Simulation summary

- CoNiCu₁₀ (#12): LDA (remark: doubtful: it includes the strain energy of another functional's geometry) NiCu₅–CoCu₅ mixing energy (C2/m endmembers as reference) -0.760 meV atom⁻¹